r2SCAN+rVV10 gives WOCl4 (I4) (evaluated at temperature T = 300 K) a median group velocity vg of the heat carriers in the direction of maximum thermal conductivity of 3.3 km s⁻¹ and a median relaxation time τ of the heat carriers in the direction of maximum thermal conductivity of 2.8 ps.